1. amorphous InGaZnO4 of low density (5.24 g/cm³), O atom (bonded to 3 In; 3.49 Å from the defect) at interstitial H (charge -1; as H on metal; nearest metals Ga at 1.6 Å, Ga at 2.5 Å, In at 2.7 Å, Ga at 3.2 Å and Ga at 3.8 Å): DFT (r2SCAN) (remark: such values missed their lab check; a learned potential made the glass; usually not the lowest form at this charge) C_Q (e²qQ/h) of ¹⁷O 5.73 MHz, asymmetry parameter of the nuclear quadrupole interaction 0.39